Computed values

YRhPtSi2 (P4/nmm); r2SCAN; interband ε2 (3 eV) 11; interband ε2 (5 eV) 8.0
CrRhGa2 (Fm-3m); r2SCAN; interband ε2 (3 eV) 12; interband ε2 (5 eV) 9.5
WPt2 (I4/mmm); r2SCAN; interband ε2 (3 eV) 15; interband ε2 (5 eV) 11
NbRhSb (F-43m); r2SCAN; interband ε2 (3 eV) 21; interband ε2 (5 eV) 13
Zr3TlIn2 (P4/mmm); r2SCAN; interband ε2 (0.5 eV) 23; interband ε2 (0.75 eV) 17; interband ε2 (1 eV) 16; interband ε2 (1.25 eV) 20; interband ε2 (1.5 eV) 20; interband ε2 (2 eV) 17
ScMn2Sn2 (I4/mmm); r2SCAN; interband ε2 (0.5 eV) 38; interband ε2 (0.75 eV) 38; interband ε2 (1 eV) 28; interband ε2 (1.25 eV) 22; interband ε2 (1.5 eV) 22; interband ε2 (2 eV) 16
Ba2Pd4AuIn3 (P-4m2); r2SCAN; interband ε2 (3 eV) 7.4; interband ε2 (5 eV) 4.0
SrPd9Ge3 (C2/m); r2SCAN; interband ε2 (3 eV) 10; interband ε2 (5 eV) 5.5
ZrVPd6 (P4/mmm); r2SCAN; interband ε2 (0.5 eV) 26; interband ε2 (0.75 eV) 24; interband ε2 (1 eV) 16; interband ε2 (1.25 eV) 17; interband ε2 (1.5 eV) 28; interband ε2 (2 eV) 40
In3SnO6 (R-3); r2SCAN; interband ε2 (0.5 eV) 0.08; interband ε2 (0.75 eV) 0.04; interband ε2 (1 eV) 0.06; interband ε2 (1.25 eV) 0.10; interband ε2 (1.5 eV) 0.13; interband ε2 (2 eV) 0.11
Y2Pd3AgGa4 (P-4m2); r2SCAN; interband ε2 (3 eV) 6.0; interband ε2 (5 eV) 6.2
La2Rh4AuSb3 (P-4m2); r2SCAN; interband ε2 (3 eV) 11; interband ε2 (5 eV) 8.0
Sc2CSe (R-3m); r2SCAN; interband ε2 (3 eV) 7.6; interband ε2 (5 eV) 9.2
Ba2NiPdN (P4/mmm); r2SCAN; interband ε2 (0.5 eV) 13; interband ε2 (0.75 eV) 10; interband ε2 (1 eV) 15; interband ε2 (1.25 eV) 13; interband ε2 (1.5 eV) 10; interband ε2 (2 eV) 13
La2Mg3Ni2In (Cm); r2SCAN; interband ε2 (0.5 eV) 61; interband ε2 (0.75 eV) 41; interband ε2 (1 eV) 30; interband ε2 (1.25 eV) 23; interband ε2 (1.5 eV) 24; interband ε2 (2 eV) 27
MgRuPtSn (Pmmm); r2SCAN; interband ε2 (3 eV) 16; interband ε2 (5 eV) 8.5
PdAg2 (I4/mmm); r2SCAN; interband ε2 (0.5 eV) 11; interband ε2 (0.75 eV) 6.7; interband ε2 (1 eV) 6.9; interband ε2 (1.25 eV) 12; interband ε2 (1.5 eV) 14; interband ε2 (2 eV) 13
C49 TiGe2; r2SCAN; interband ε2 (3 eV) 24; interband ε2 (5 eV) 16
Sr3Au2Bi2 (C2/m); r2SCAN+rVV10; interband ε2 (3 eV) 8.1; interband ε2 (5 eV) 5.9
Fe4Ir2GaSi (P-4m2); r2SCAN; interband ε2 (3 eV) 12; interband ε2 (5 eV) 10
Ti8Mo2Ir (C2/m); r2SCAN; interband ε2 (3 eV) 19; interband ε2 (5 eV) 10
Mg8Ir2Zn (C2/m); r2SCAN; interband ε2 (3 eV) 11; interband ε2 (5 eV) 4.3
NiBe (Pm-3m); r2SCAN; interband ε2 (3 eV) 9.9; interband ε2 (5 eV) 5.3
Y8Ga3Se4S (R-3m); r2SCAN; interband ε2 (0.5 eV) 45; interband ε2 (0.75 eV) 32; interband ε2 (1 eV) 20; interband ε2 (1.25 eV) 16; interband ε2 (1.5 eV) 12; interband ε2 (2 eV) 8.8
Ru2MoAl (P4/mmm); r2SCAN; interband ε2 (0.5 eV) 15; interband ε2 (0.75 eV) 12; interband ε2 (1 eV) 9.3; interband ε2 (1.25 eV) 17; interband ε2 (1.5 eV) 31; interband ε2 (2 eV) 29
ZrTa4Ru5 (P4/mmm); r2SCAN; interband ε2 (3 eV) 27; interband ε2 (5 eV) 15
YHfRu2 (P4/mmm); r2SCAN; interband ε2 (3 eV) 12; interband ε2 (5 eV) 12
In6SnBi2 (C2/m); r2SCAN+rVV10; interband ε2 (0.5 eV) 162; interband ε2 (0.75 eV) 92; interband ε2 (1 eV) 68; interband ε2 (1.25 eV) 57; interband ε2 (1.5 eV) 50; interband ε2 (2 eV) 24
SrPt2Au4 (I4/mmm); r2SCAN; interband ε2 (3 eV) 12; interband ε2 (5 eV) 6.0
Mg3Pd12Te (P4/mmm); r2SCAN; interband ε2 (3 eV) 11; interband ε2 (5 eV) 4.9
RhTi2Se4 (C2/m); r2SCAN; interband ε2 (0.5 eV) 52; interband ε2 (0.75 eV) 42; interband ε2 (1 eV) 26; interband ε2 (1.25 eV) 20; interband ε2 (1.5 eV) 15; interband ε2 (2 eV) 12
Ag2Au6Zn (P4_2/mnm); r2SCAN; interband ε2 (3 eV) 7.3; interband ε2 (5 eV) 4.4